First-principles data

reaction Ti(CH3)Cl3* → TiCl3* + CH3* on Al-terminated γ-TiAl(110) precovered with 3.7 CH3CH(CH2)CH3 per nm², cell cross-section 1.37 nm^2 | rev-vdW-DF2 (remark: the saddle has no imaginary mode on a rigid slab; the layer rearranges into a higher form than its reference, and a lower one may exist; may include a further rebuilding of the surface) | stretched Ti-C bond length in the TS geometry (bond breaking): 3.62 Å | net Bader charge of the adsorbate at the transition state: -1.39 e | E_ZPE(TS) − E_ZPE(IS): -0.02 eV